1. TiGaP (space group P-62m): GGA-PBEsol mass density 5.495 g cm⁻³, average nearest-neighbor distance 2.517 Å, lattice parameter along the a axis 6.659 Å, cell parameter along the c axis 3.507 Å, average nearest-neighbor distance at the 10-coordinate Ti site 2.726 Å
2. W$_{2}$S$_{3}$Se (space group P2/m): PBE+D3(BJ) mass density 8.346 g cm⁻³, average nearest-neighbor distance 2.426 Å, lattice parameter along the a axis 5.508 Å, lattice constant b 3.184 Å, cell parameter along the c axis 12.32 Å, conventional unit cell angle β 90.52 deg